Relaxed structures from a DFT study of interstitial Cr in InAl3As4 (P-43m)

They can include metastable forms and reference structures, such as a clean host or a free molecule. Learned potentials proposed many of the starting structures, and made any amorphous part.

A periodic cell (Al36As48CrIn12, charge +2, atomic moments summing to 3.2 μB), relaxed in r2SCAN:
97
Lattice="5.7807 11.5614 5.7807 5.7807 5.7807 -11.5614 -5.7807 11.5614 -5.7807" pbc="T T T"
As 1.496 15.856 -13.088
Al 2.9 14.464 -11.65
In 0.001 17.359 -11.576
Al 2.911 20.246 -11.555
As 4.304 10.038 -10.083
As 1.469 13.002 -10.102
As -1.51 15.857 -10.084
As 4.341 15.891 -10.12
As 1.503 18.866 -10.069
As 4.294 21.625 -10.063
Al 5.79 8.656 -8.677
Al 2.898 11.467 -8.682
Al -0.068 14.463 -8.684
Cr 2.914 14.482 -8.685
Al 5.871 14.463 -8.679
Al 2.907 17.437 -8.677
Al 0.017 20.247 -8.661
Al 5.791 20.244 -8.681
Al 2.904 23.114 -8.672
Al 5.79 26.014 -8.695
As 4.274 7.288 -7.302
As 1.497 10.039 -7.276
As 7.312 10.04 -7.307
As -1.514 13.062 -7.294
As 7.309 15.845 -7.27
As 4.296 18.869 -7.278
As 1.514 21.626 -7.282
As 7.314 21.607 -7.304
As 4.266 24.655 -7.312
As 4.318 12.995 -7.246
As 1.46 15.882 -7.237
In 5.708 23.052 -5.877
In 0.008 5.792 -5.79
Al -2.881 8.672 -5.79
Al 2.898 8.658 -5.788
In -5.771 11.573 -5.789
In 0.007 11.573 -5.793
Al 8.698 14.449 -5.778
Al -2.891 14.45 -5.793
In 5.798 17.353 -5.779
Al 2.895 20.246 -5.782
Al 8.681 20.215 -5.788
In 5.878 11.489 -5.705
Al 2.903 14.46 -5.705
In -0.071 17.463 -5.7
As 1.519 7.287 -4.278
As 4.271 10.043 -4.271
As -1.49 10.059 -4.293
As -4.261 13.071 -4.28
As 1.511 13.052 -4.261
As 7.315 13.083 -4.26
As -1.49 15.82 -4.285
As 4.305 15.848 -4.265
As 10.073 15.845 -4.288
As 7.302 18.847 -4.275
As 1.543 18.864 -4.253
As 4.28 21.612 -4.266
Al 0.009 2.89 -2.899
Al 2.881 5.769 -2.896
Al 0.003 8.668 -2.915
Al -2.881 11.551 -2.918
Al 2.911 11.56 -2.883
Al 5.795 14.45 -2.877
Al 0.026 14.465 -2.892
Al -2.862 17.34 -2.886
Al 2.904 17.331 -2.875
Al 8.68 17.33 -2.898
Al 0.014 20.244 -2.88
Al 5.791 20.218 -2.897
Al 2.884 23.12 -2.899
As 1.508 4.274 -1.508
As -1.496 7.279 -1.532
As 4.261 7.305 -1.537
As 1.516 10.03 -1.511
As -1.525 13.088 -1.534
As 4.279 13.07 -1.507
As 1.514 15.836 -1.497
As 7.291 15.844 -1.507
As -1.493 18.852 -1.513
As 4.279 18.853 -1.515
As 1.515 21.623 -1.504
In 0.116 11.693 -0.109
In 0.011 5.787 -0.015
Al 2.909 8.679 0.013
In 5.792 11.574 -0.001
Al 2.916 14.464 -0.001
Al 8.664 14.454 -0.006
In 0.014 17.354 -0.004
As 1.532 7.269 1.497
As 4.299 10.057 1.499
As 1.542 13.08 1.531
As 7.298 13.072 1.503
As 4.297 15.842 1.497
As 1.521 18.854 1.5
Al 2.922 11.547 2.893
Al 2.898 17.336 2.864
As 4.285 13.072 4.262

A periodic cell (Al18As24CrIn6, charge +2, atomic moments summing to 3.3 μB), relaxed in r2SCAN with forces of up to 0.11 eV/Å left:
49
Lattice="-5.7807 -5.7807 5.7807 -5.7807 5.7807 5.7807 -5.7807 0 -11.5614" pbc="T T T"
In -5.776 0 -11.514
Al -8.646 -0.057 -8.626
As -10.023 -1.548 -7.257
As -7.311 1.494 -7.253
Al -8.67 -2.913 -5.724
In -11.502 -0.07 -5.748
In -5.835 0.015 -5.715
Al -8.659 2.854 -5.708
As -10.061 -4.284 -4.234
As -13.064 -1.511 -4.247
As -7.31 -1.507 -4.208
As -10.062 1.481 -4.22
Al -11.579 -2.921 -2.858
Al -14.426 0.008 -2.86
Al -2.881 -0.018 -2.862
Al -11.6 2.854 -2.872
Al -5.852 -2.937 -2.85
Al -8.725 -0.052 -2.802
Al -5.816 2.838 -2.799
As -4.217 -1.617 -1.563
As -10.1 -1.553 -1.452
As -10.159 4.325 -1.513
As -7.322 -4.301 -1.421
As -15.766 -1.469 -1.412
As -13.064 1.49 -1.444
As -7.339 1.465 -1.337
In -5.599 -0.155 -0.06
In -11.613 -0.079 0.036
Al -8.86 2.976 -0.029
Al -8.717 -2.89 0.055
As -7.298 -1.457 1.549
Cr -7.295 1.436 1.5
As -10.113 1.455 1.547
As -4.247 1.461 1.541
As -7.286 4.195 1.54
As -10.076 -4.298 1.574
As -13.085 -1.547 1.604
Al -5.758 -2.89 2.931
Al -14.472 0.001 2.933
Al -8.822 -0.129 3.024
Al -5.619 2.946 2.999
As -7.246 1.45 4.239
As -7.267 -4.301 4.288
As -10.113 -1.603 4.397
Al -8.623 -2.93 5.828
In -11.57 -0.014 5.828
Al -8.654 2.841 5.79
As -10.057 1.485 7.309
As -7.289 4.241 7.278

A periodic cell (Al36As48CrIn12, charge +2, atomic moments summing to 3.3 μB), relaxed in r2SCAN:
97
Lattice="5.7807 11.5614 5.7807 5.7807 5.7807 -11.5614 -5.7807 11.5614 -5.7807" pbc="T T T"
Al 2.878 23.091 -14.454
Al 0.021 14.434 -14.448
As 1.51 15.82 -13.064
As 4.253 18.825 -13.074
In 5.777 5.793 -11.556
Al 2.926 8.68 -11.568
Al -2.864 14.431 -11.556
Al 2.885 14.44 -11.554
In 0.02 17.332 -11.557
In 5.767 17.337 -11.565
Al 2.89 20.213 -11.557
In 5.746 23.138 -11.508
As 4.296 10.052 -10.052
As -1.496 15.83 -10.066
As 1.5 13.049 -10.046
As 4.271 15.836 -10.046
As 1.526 18.837 -10.032
As 7.26 18.834 -10.031
As 4.265 21.591 -10.03
Al 5.796 8.661 -8.669
Al 2.924 11.574 -8.681
Al -0.016 14.429 -8.682
Al 5.767 14.412 -8.709
Al 2.888 23.135 -8.69
Al 2.937 5.747 -8.647
Al 0.161 8.746 -8.582
Al 2.875 17.31 -8.64
Al 5.784 20.235 -8.628
As 7.38 15.736 -7.372
As 1.413 21.682 -7.352
As 4.292 7.283 -7.285
As 7.286 10.043 -7.271
As -1.521 13.042 -7.31
As 4.274 13.089 -7.275
As 1.476 15.821 -7.288
As 7.318 21.606 -7.295
As 4.28 24.604 -7.292
As 1.575 10.116 -7.213
As 4.257 18.841 -7.183
In 5.986 17.23 -5.892
Al 2.719 20.334 -5.867
Al 2.921 8.642 -5.756
In -0.012 11.599 -5.756
In 5.781 11.559 -5.785
Al -2.901 14.429 -5.793
Al 8.707 14.408 -5.756
Al 2.877 14.479 -5.791
In -0.054 17.318 -5.814
In 5.819 23.107 -5.813
As 1.496 7.28 -4.281
As -1.501 10.039 -4.299
As 4.275 10.062 -4.28
As -4.267 13.054 -4.273
As 1.529 13.087 -4.263
As 7.265 13.082 -4.271
As -1.518 15.816 -4.285
As 10.079 15.818 -4.278
As 4.266 15.939 -4.269
As 1.462 18.836 -4.28
Cr 4.279 18.806 -4.318
As 7.328 18.837 -4.262
As 4.29 21.546 -4.287
Al 0.022 2.877 -2.9
Al -2.862 5.78 -2.893
Al 2.881 5.754 -2.907
Al 5.747 8.641 -2.92
Al -0.004 8.664 -2.895
Al -2.896 11.531 -2.898
Al 2.885 11.548 -2.887
Al -0.038 14.415 -2.902
Al 5.786 14.483 -2.872
Al -0.032 20.238 -2.874
Al 2.87 23.074 -2.873
Al 2.721 17.244 -2.78
As 4.28 18.833 -1.573
As 1.507 4.26 -1.513
As -1.504 7.292 -1.504
As 4.243 7.286 -1.527
As 1.492 10.055 -1.508
As 4.249 13.096 -1.525
As 7.314 15.82 -1.5
As -1.515 18.82 -1.514
As 1.476 21.604 -1.501
As 1.411 15.766 -1.423
In 0.006 5.771 -0.017
Al 2.874 8.664 -0.011
In 5.746 11.611 0.01
Al 2.883 14.427 0.038
In 5.808 17.311 -0.009
Al 2.877 20.243 -0.024
As 1.515 7.266 1.497
As 4.274 10.049 1.48
As 7.317 13.044 1.504
As 4.286 15.829 1.495
As 1.536 18.841 1.499
Al 2.922 11.569 2.861
As 4.279 13.07 4.259

A periodic cell (Al18As24CrIn6, charge +3, atomic moments summing to 2.7 μB), relaxed in r2SCAN:
49
Lattice="-5.7807 -5.7807 5.7807 -5.7807 5.7807 5.7807 -5.7807 0 -11.5614" pbc="T T T"
As -7.278 -1.488 -10.028
As -10.054 -1.506 -7.264
As -7.318 1.516 -7.289
Al -8.694 -2.905 -5.768
In -5.964 -0.067 -5.798
In -11.554 -0.002 -5.766
Al -8.69 2.884 -5.772
In -11.554 5.754 -5.767
As -10.079 -4.278 -4.273
As -13.057 -1.502 -4.261
As -7.324 -1.564 -4.203
As -10.044 1.509 -4.249
Al -11.572 -2.902 -2.887
Al -14.417 -0.01 -2.868
Al -8.694 -0.01 -2.86
Al -11.634 2.823 -2.926
Al -5.844 2.903 -2.834
Al -2.875 -0.022 -2.747
As -7.281 -4.309 -1.482
As -15.825 -1.492 -1.497
As -10.075 -1.519 -1.504
As -4.279 -1.538 -1.451
As -13.064 1.505 -1.458
As -7.271 1.453 -1.487
As -10.018 4.282 -1.47
Cr -8.659 -5.75 0.021
Al -8.663 -2.794 0.014
In -11.561 -0.019 -0.002
In -5.77 -0.02 0.038
Al -8.664 2.763 0.018
As -10.062 -4.312 1.521
As -13.053 -1.531 1.491
As -7.26 -1.517 1.543
As -10.055 1.447 1.525
As -4.26 1.494 1.496
As -7.31 4.28 1.515
Al -14.457 -0.015 2.781
Al -5.766 -2.902 2.927
Al -8.636 -0.01 2.905
Al -2.909 -0.014 2.908
Al -11.477 2.898 2.867
Al -5.687 2.826 2.952
As -7.26 -4.279 4.312
As -10.009 -1.561 4.25
As -7.282 1.517 4.282
Al -8.638 -2.905 5.809
In -11.36 -0.05 5.831
Al -8.635 2.885 5.811
As -10.012 1.522 7.333

A periodic cell (Al18As24CrIn6, charge +3, net moment 3 μB), relaxed in HSE06:
49
Lattice="-5.7807 -5.7807 5.7807 -5.7807 5.7807 5.7807 -5.7807 0 -11.5614" pbc="T T T"
As -7.299 -1.504 -10.016
As -7.342 1.482 -7.259
Al -8.687 -2.893 -5.903
In -5.667 0.075 -5.889
Al -8.705 2.884 -5.768
As -10.093 -4.275 -4.289
As -7.236 -1.48 -4.312
As -10.086 1.497 -4.294
Al -11.713 -2.903 -2.905
Cr -8.67 -2.858 -2.887
Al -2.873 0.01 -2.87
Al -8.67 0.098 -2.895
Al -11.56 2.882 -2.913
Al -5.795 2.882 -2.867
As -7.257 -4.277 -1.48
As -15.806 -1.514 -1.525
As -10.12 -1.478 -1.459
As -4.241 -1.484 -1.48
As -13.062 1.494 -1.546
As -7.267 1.497 -1.482
As -10.05 4.221 -1.508
In -5.764 -0.005 0.009
Al -8.641 2.883 -0.001
Al -8.661 -2.898 0.121
In -11.665 0.073 0.093
As -10.074 -4.29 1.55
As -13.073 -1.549 1.506
As -7.269 -1.485 1.519
As -10.011 1.484 1.487
As -4.287 1.515 1.5
As -7.312 4.28 1.517
Al -5.784 -2.883 2.887
Al -14.454 -0.1 2.889
Al -8.641 0.009 2.905
Al -2.925 0.011 2.873
Al -11.414 2.884 2.905
Al -5.785 2.884 2.886
As -10.036 -1.519 4.231
As -7.287 -4.235 4.277
As -4.298 -1.486 4.257
As -7.281 1.518 4.278
In -5.904 5.649 5.655
Al -8.694 -2.894 5.786
In -5.799 -0.003 5.764
Al -8.647 2.891 5.78
In -11.426 -0.13 5.888
As -7.319 -1.484 7.26
As -10.056 1.545 7.284
Al -8.69 0.009 8.647

A periodic cell (Al18As24CrIn6, charge +2, net moment 4 μB), relaxed in HSE06 with forces of up to 0.11 eV/Å left:
49
Lattice="-5.7807 -5.7807 5.7807 -5.7807 5.7807 5.7807 -5.7807 0 -11.5614" pbc="T T T"
As -7.287 1.486 -7.276
Al -8.675 -2.781 -5.778
In -5.774 0.009 -5.759
Al -8.676 2.815 -5.766
As -7.276 -1.482 -4.256
As -10.071 1.489 -4.263
As -10.078 -4.252 -4.248
Al -5.788 -2.878 -2.874
Al -8.658 0.018 -2.882
Al -2.921 0.011 -2.878
Al -11.517 2.933 -2.919
Al -11.638 -2.843 -2.847
Al -5.742 2.858 -2.838
As -7.278 -4.251 -1.476
As -10.031 -1.53 -1.533
As -4.294 -1.487 -1.496
As -13.05 1.527 -1.507
As -7.296 1.521 -1.491
As -10.063 4.268 -1.472
Al -8.666 -2.881 0.025
Cr -14.497 0.032 0.016
In -11.432 -0.003 0.01
In -5.791 0.011 0.01
In -0.167 -0.029 -0.026
Al -8.659 2.898 0.023
As -10.06 -4.261 1.506
As -13.055 -1.498 1.528
As -7.294 -1.483 1.512
As -10.042 1.536 1.537
As -4.287 1.526 1.517
As -7.301 4.312 1.52
As -1.555 -1.518 1.554
Al -5.857 2.855 2.847
Al -5.801 -2.873 2.886
Al -8.668 0.011 2.901
Al -2.926 0.024 2.907
Al -14.453 0.013 2.999
As -7.326 -4.235 4.265
As -10.064 -1.479 4.28
As -4.303 -1.49 4.269
As -7.304 1.525 4.302
Al -8.709 -2.874 5.785
In -11.568 0.002 5.787
In -5.794 0.012 5.773
Al -8.703 2.907 5.78
As -7.298 -1.498 7.265
As -10.086 1.533 7.281
Al -8.682 0.028 8.581
As -10.059 -1.498 10.055

A periodic cell (Al18As24CrIn6, charge +1, net moment 5 μB), relaxed in HSE06:
49
Lattice="-5.7807 -5.7807 5.7807 -5.7807 5.7807 5.7807 -5.7807 0 -11.5614" pbc="T T T"
As -7.298 1.5 -7.275
Al -8.682 -2.826 -5.769
In -5.785 0.01 -5.77
Al -8.682 2.857 -5.77
As -7.282 -1.487 -4.263
As -10.068 1.5 -4.267
As -10.106 -4.231 -4.235
Al -5.785 -2.874 -2.879
Al -8.666 0.015 -2.885
Al -2.909 0.009 -2.882
Al -11.524 2.94 -2.918
Al -11.625 -2.839 -2.843
Al -5.74 2.861 -2.841
As -7.28 -4.256 -1.49
As -10.041 -1.509 -1.512
As -4.285 -1.491 -1.496
As -13.041 1.549 -1.524
As -7.292 1.513 -1.492
As -10.06 4.288 -1.485
Al -8.667 -2.881 0.015
Cr -14.465 0.007 0.01
In -11.471 0.01 0.008
In -5.79 0.003 0.007
In -0.11 0.011 0.005
Al -8.668 2.903 0.008
As -10.058 -4.27 1.502
As -13.038 -1.523 1.547
As -7.296 -1.487 1.513
As -1.54 -1.506 1.53
As -10.046 1.534 1.527
As -4.293 1.514 1.511
As -7.303 4.301 1.507
Al -5.8 -2.874 2.896
Al -14.455 0.022 2.948
Al -8.675 0.01 2.9
Al -2.919 0.015 2.902
Al -5.847 2.861 2.86
As -7.32 -4.246 4.273
As -10.059 -1.483 4.29
As -4.299 -1.491 4.28
As -7.307 1.511 4.299
As -4.323 4.254 4.25
Al -8.697 -2.877 5.795
In -11.571 0.007 5.787
In -5.795 0.009 5.783
Al -8.697 2.9 5.787
As -7.303 -1.489 7.283
As -10.085 1.525 7.29
Al -8.69 0.022 8.632

A periodic cell (Al18As24CrIn6, net moment 4 μB), relaxed in HSE06:
49
Lattice="-5.7807 -5.7807 5.7807 -5.7807 5.7807 5.7807 -5.7807 0 -11.5614" pbc="T T T"
As -7.295 -1.516 -10.042
As -7.286 1.476 -7.286
Al -8.671 -2.874 -5.781
In -5.766 0 -5.783
Al -8.672 2.813 -5.781
As -7.273 -1.5 -4.282
As -10.059 1.475 -4.276
As -10.094 -4.245 -4.236
Al -11.617 -2.875 -2.861
Al -5.773 -2.875 -2.898
Al -8.651 0.004 -2.891
Al -2.893 -0.008 -2.893
Al -11.509 2.905 -2.924
Al -5.736 2.856 -2.867
As -7.259 -4.258 -1.504
As -10.042 -1.52 -1.528
As -4.266 -1.503 -1.506
As -13.031 1.536 -1.545
As -7.275 1.502 -1.503
As -10.041 4.283 -1.511
Al -8.666 -2.888 -0.009
Cr -14.45 -0.019 -0.004
In -11.469 0.017 -0.003
In -5.779 -0.021 -0.006
In -0.086 0.019 -0.009
Al -8.657 2.902 -0.015
As -10.041 -4.282 1.492
As -13.033 -1.547 1.524
As -7.293 -1.5 1.5
As -10.03 1.53 1.512
As -4.285 1.501 1.495
As -7.287 4.288 1.498
Al -5.787 -2.875 2.89
Al -14.428 0.027 2.923
Al -8.667 -0.007 2.886
Al -2.908 0.004 2.885
Al -5.825 2.856 2.86
As -4.304 4.231 4.249
As -7.311 -4.25 4.262
As -10.051 -1.495 4.276
As -4.283 -1.503 4.275
As -7.299 1.499 4.284
Al -8.683 -2.88 5.791
In -11.558 -0.009 5.776
In -5.79 0 5.772
Al -8.672 2.894 5.785
As -7.297 -1.495 7.282
As -10.079 1.523 7.278
Al -8.693 0.027 8.634

A periodic cell (Al18As24CrIn6, charge -1, net moment 3 μB), relaxed in HSE06:
49
Lattice="-5.7807 -5.7807 5.7807 -5.7807 5.7807 5.7807 -5.7807 0 -11.5614" pbc="T T T"
As -7.287 1.486 -7.282
Al -8.67 -2.853 -5.782
In -5.771 -0.014 -5.791
Al -8.67 2.851 -5.783
As -7.274 -1.501 -4.275
As -10.057 1.486 -4.283
As -10.099 -4.234 -4.244
Al -11.616 -2.859 -2.863
Al -8.659 0.003 -2.901
Al -2.889 0.002 -2.894
Al -11.509 2.921 -2.923
Al -5.732 2.851 -2.87
As -7.271 -4.264 -1.51
As -10.031 -1.525 -1.529
As -4.266 -1.503 -1.511
As -13.022 1.547 -1.539
As -7.281 1.502 -1.509
As -10.032 4.28 -1.511
Al -8.659 -2.895 -0.004
Cr -14.45 0.006 -0.005
In -11.478 -0.01 -0.006
In -5.776 -0.007 -0.007
In -0.077 -0.007 -0.008
Al -8.654 2.894 -0.009
As -10.042 -4.288 1.487
As -13.03 -1.543 1.538
As -7.289 -1.499 1.502
As -1.523 -1.52 1.521
As -10.037 1.524 1.506
As -4.28 1.502 1.505
As -7.287 4.288 1.498
Al -5.789 -2.885 2.889
Al -14.44 0.017 2.905
Al -8.67 0.003 2.886
Al -2.901 0.001 2.894
Al -5.832 2.85 2.863
Al -11.553 2.895 2.885
As -4.308 4.233 4.236
As -7.306 -4.256 4.269
As -10.051 -1.495 4.275
As -4.283 -1.505 4.268
As -7.302 1.494 4.291
Al -8.686 -2.886 5.787
In -11.557 0.004 5.776
In -5.786 -0.013 5.779
Al -8.681 2.888 5.784
As -7.307 -1.498 7.284
As -10.069 1.516 7.288
Al -8.68 0.014 8.653

A periodic cell (Al18As24CrIn6, charge +4, net moment 2 μB), relaxed in HSE06:
49
Lattice="-5.7807 -5.7807 5.7807 -5.7807 5.7807 5.7807 -5.7807 0 -11.5614" pbc="T T T"
As -7.281 1.447 -7.313
Al -8.682 -2.754 -5.794
In -5.781 -0.008 -5.769
Al -8.682 2.738 -5.793
As -10.03 -4.328 -4.318
As -7.268 -1.508 -4.271
As -10.086 1.446 -4.276
Al -11.474 2.942 -2.96
Al -11.67 -2.838 -2.854
Al -8.64 -0.002 -2.914
Al -2.936 -0.017 -2.902
Al -5.677 2.816 -2.828
As -9.995 -1.58 -1.583
As -7.267 -4.274 -1.5
As -15.811 -1.493 -1.493
As -4.296 -1.505 -1.517
As -13.119 1.459 -1.49
As -7.302 1.526 -1.535
As -10.071 4.243 -1.466
Al -8.643 -2.908 0.005
Cr -14.46 -0.02 -0.019
In -11.355 -0.032 -0.034
In -5.79 0.001 -0.02
In -0.23 -0.033 -0.002
Al -8.649 2.877 0.003
As -10.055 -4.276 1.467
As -13.118 -1.49 1.468
As -7.282 -1.502 1.482
As -10.03 1.514 1.524
As -4.28 1.525 1.507
As -7.311 4.304 1.493
Al -5.908 2.816 2.795
Al -5.802 -2.9 2.858
Al -8.644 -0.02 2.871
Al -2.943 -0.003 2.885
Al -11.566 2.879 2.889
Al -14.463 -0.004 3.027
As -7.335 -4.262 4.227
As -4.315 -1.513 4.24
As -10.052 -1.48 4.256
As -7.312 1.507 4.284
Al -8.714 -2.903 5.749
In -5.799 -0.008 5.733
Al -8.722 2.873 5.75
In -11.571 -0.029 5.762
As -7.293 -1.532 7.217
As -10.101 1.505 7.25
As -7.367 4.201 7.335
Al -8.683 -0.001 8.504

A periodic cell (Al18As24CrIn6, charge -2, net moment 2 μB), relaxed in HSE06:
49
Lattice="-5.7807 -5.7807 5.7807 -5.7807 5.7807 5.7807 -5.7807 0 -11.5614" pbc="T T T"
Al -8.671 0.023 -8.658
As -10.051 -1.499 -7.289
As -7.32 1.536 -7.259
Al -8.668 -2.875 -5.783
In -11.535 0.025 -5.785
In -5.801 0.023 -5.787
Al -8.671 3.032 -5.786
As -10.075 -4.274 -4.267
As -13.031 -1.486 -4.265
As -7.287 -1.495 -4.277
As -10.022 1.538 -4.307
Al -11.586 -2.887 -2.853
Al -5.781 -2.886 -2.906
Al -8.667 0.028 -2.91
Al -2.883 0.005 -2.902
Al -11.536 2.89 -2.932
As -7.269 -4.256 -1.497
As -10.017 -1.518 -1.52
As -4.272 -1.498 -1.526
As -13.045 1.507 -1.518
As -7.278 1.506 -1.499
As -10.088 4.29 -1.522
Al -8.654 -2.886 0.01
Cr -14.447 -0.146 -0.017
In -11.522 -0.08 0.037
In -5.777 -0.013 -0.005
Al -8.718 2.887 -0.046
As -7.355 4.283 1.433
As -10.044 -4.277 1.502
As -7.286 -1.493 1.52
As -1.537 -1.519 1.515
As -10.06 1.504 1.498
As -4.279 1.504 1.497
As -12.967 -1.555 1.692
Al -5.885 2.874 2.79
Al -5.78 -2.884 2.899
Al -14.422 -0.001 2.925
Al -8.678 0.007 2.896
Al -11.456 -2.904 2.984
As -4.379 4.231 4.081
As -7.285 -4.274 4.277
As -9.982 -1.499 4.343
As -7.298 1.504 4.275
In -5.818 5.708 5.736
Al -8.623 -2.892 5.825
In -11.559 -0.01 5.776
Al -8.686 2.895 5.769
As -10.073 1.527 7.273
Al -8.701 -0.001 8.629

A periodic cell (Al18As24CrIn6, charge -2, net moment 4 μB), relaxed in HSE06:
49
Lattice="-5.7807 -5.7807 5.7807 -5.7807 5.7807 5.7807 -5.7807 0 -11.5614" pbc="T T T"
Al -8.671 -0.003 -8.662
As -7.286 1.493 -7.277
Al -8.67 -2.85 -5.784
In -11.565 -0.021 -5.773
In -5.773 -0.021 -5.799
Al -8.67 2.88 -5.784
As -7.276 -1.498 -4.273
As -10.055 1.492 -4.289
As -10.106 -4.213 -4.246
Al -11.627 -2.826 -2.853
Al -8.671 -0.002 -2.903
Al -2.879 0.01 -2.892
Al -11.497 2.95 -2.932
Al -5.711 2.815 -2.847
As -7.273 -4.264 -1.515
As -10.038 -1.516 -1.516
As -4.263 -1.502 -1.512
As -7.287 1.492 -1.501
As -13.014 1.565 -1.54
As -10.018 4.295 -1.517
Al -8.655 -2.9 -0.001
Cr -14.449 -0.023 -0.004
In -11.495 -0.014 0.002
In -5.774 0.003 -0.012
In -0.058 -0.011 -0.01
Al -8.652 2.891 -0.006
As -10.034 -4.298 1.485
As -7.287 -1.495 1.498
As -1.52 -1.512 1.511
As -10.043 1.528 1.505
As -4.278 1.489 1.498
As -7.283 4.282 1.491
As -13.016 -1.564 1.555
Al -5.85 2.815 2.84
Al -5.797 -2.889 2.884
Al -14.439 0.018 2.873
Al -8.675 0.011 2.882
Al -11.548 2.894 2.891
As -4.324 4.213 4.221
As -7.301 -4.254 4.275
As -10.049 -1.501 4.278
As -4.285 -1.502 4.267
As -7.308 1.484 4.293
Al -8.691 -2.891 5.785
In -11.556 0.017 5.773
Al -8.684 2.881 5.781
As -7.323 -1.482 7.291
As -10.071 1.517 7.293
Al -8.684 0.017 8.685

A periodic cell (Al18As24CrIn6, charge +3, net moment 3 μB), relaxed in DD-RSH-CAM with forces of up to 0.16 eV/Å left:
49
Lattice="-5.7807 -5.7807 5.7807 -5.7807 5.7807 5.7807 -5.7807 0 -11.5614" pbc="T T T"
As -7.302 -1.505 -10.014
As -7.341 1.486 -7.263
Al -8.687 -2.89 -5.905
In -5.666 0.079 -5.892
Al -8.704 2.882 -5.77
As -10.095 -4.289 -4.297
As -7.221 -1.469 -4.33
As -10.084 1.497 -4.293
Al -11.709 -2.9 -2.904
Cr -8.67 -2.848 -2.886
Al -2.875 0.01 -2.87
Al -8.67 0.093 -2.895
Al -11.561 2.881 -2.913
Al -5.794 2.881 -2.867
As -7.251 -4.292 -1.475
As -15.804 -1.516 -1.528
As -4.239 -1.486 -1.48
As -13.065 1.496 -1.547
As -7.268 1.497 -1.484
As -10.052 4.216 -1.506
As -10.136 -1.463 -1.442
In -5.764 -0.004 0.008
Al -8.641 2.882 0
Al -8.662 -2.896 0.12
In -11.67 0.081 0.101
As -10.072 -4.287 1.549
As -13.072 -1.554 1.506
As -7.269 -1.483 1.518
As -10.009 1.488 1.49
As -4.285 1.515 1.501
As -7.314 4.277 1.521
Al -5.785 -2.882 2.886
Al -14.455 -0.112 2.891
Al -8.643 0.01 2.905
Al -2.924 0.012 2.876
Al -11.417 2.887 2.906
Al -5.785 2.883 2.887
As -10.035 -1.519 4.23
As -7.287 -4.234 4.277
As -4.299 -1.485 4.256
As -7.282 1.518 4.279
In -5.904 5.644 5.654
Al -8.695 -2.893 5.785
In -5.799 -0.002 5.765
Al -8.647 2.891 5.781
In -11.428 -0.134 5.89
As -7.319 -1.485 7.259
As -10.057 1.545 7.285
Al -8.688 0.008 8.648

A periodic cell (Al18As24CrIn6, charge +2, net moment 4 μB), relaxed in DD-RSH-CAM:
49
Lattice="-5.7807 -5.7807 5.7807 -5.7807 5.7807 5.7807 -5.7807 0 -11.5614" pbc="T T T"
As -7.286 1.482 -7.278
Al -8.677 -2.778 -5.775
In -5.774 0.011 -5.755
Al -8.673 2.81 -5.767
As -7.276 -1.481 -4.254
As -10.068 1.486 -4.262
As -10.093 -4.252 -4.246
Al -5.787 -2.878 -2.874
Al -8.655 0.018 -2.879
Al -2.923 0.009 -2.88
Al -11.512 2.937 -2.922
Al -11.638 -2.839 -2.842
Al -5.733 2.855 -2.835
As -7.276 -4.25 -1.473
As -10.023 -1.533 -1.533
As -4.295 -1.488 -1.497
As -13.043 1.531 -1.511
As -7.294 1.524 -1.492
As -10.064 4.271 -1.469
Al -8.663 -2.883 0.027
Cr -14.502 0.026 0.009
In -11.414 -0.002 0.008
In -5.791 0.012 0.01
In -0.187 -0.02 -0.019
Al -8.658 2.899 0.022
As -10.057 -4.263 1.505
As -13.047 -1.502 1.54
As -7.294 -1.483 1.513
As -10.036 1.54 1.542
As -4.291 1.529 1.519
As -7.304 4.313 1.516
As -1.563 -1.526 1.556
Al -5.864 2.857 2.844
Al -5.803 -2.872 2.886
Al -8.665 0.011 2.901
Al -2.929 0.024 2.905
Al -14.455 0.017 3.005
As -7.334 -4.232 4.258
As -10.059 -1.478 4.281
As -4.302 -1.491 4.267
As -7.305 1.524 4.301
As -4.285 4.276 4.267
Al -8.71 -2.875 5.785
In -11.568 0.001 5.786
In -5.792 0.014 5.77
Al -8.706 2.906 5.777
As -7.295 -1.5 7.262
As -10.088 1.535 7.279
Al -8.682 0.027 8.571

A periodic cell (Al18As24CrIn6, charge +1, net moment 5 μB), relaxed in DD-RSH-CAM:
49
Lattice="-5.7807 -5.7807 5.7807 -5.7807 5.7807 5.7807 -5.7807 0 -11.5614" pbc="T T T"
As -7.299 1.499 -7.275
Al -8.682 -2.823 -5.77
In -5.785 0.01 -5.769
Al -8.682 2.854 -5.77
As -7.282 -1.487 -4.262
As -10.067 1.498 -4.267
As -10.109 -4.226 -4.23
Al -5.785 -2.874 -2.878
Al -8.665 0.015 -2.883
Al -2.909 0.009 -2.882
Al -11.522 2.943 -2.921
Al -11.626 -2.836 -2.841
Al -5.737 2.858 -2.838
As -7.28 -4.254 -1.489
As -10.039 -1.51 -1.512
As -4.284 -1.491 -1.497
As -7.293 1.512 -1.49
As -13.038 1.555 -1.53
As -10.059 4.288 -1.485
Al -8.667 -2.881 0.016
Cr -14.465 0.007 0.01
In -11.468 0.011 0.009
In -5.79 0.002 0.007
In -0.114 0.012 0.005
Al -8.667 2.903 0.008
As -10.056 -4.27 1.503
As -7.297 -1.487 1.514
As -1.543 -1.507 1.529
As -10.043 1.536 1.529
As -4.293 1.513 1.51
As -7.304 4.3 1.507
As -13.034 -1.529 1.552
Al -5.801 -2.874 2.896
Al -8.675 0.009 2.901
Al -2.919 0.015 2.901
Al -5.849 2.858 2.857
Al -14.454 0.022 2.951
As -4.327 4.249 4.245
As -7.322 -4.244 4.27
As -10.057 -1.484 4.29
As -4.299 -1.491 4.278
As -7.309 1.511 4.299
Al -8.697 -2.878 5.794
In -11.571 0.006 5.787
In -5.795 0.009 5.783
Al -8.697 2.9 5.787
As -7.304 -1.489 7.283
As -10.086 1.527 7.289
Al -8.691 0.023 8.629
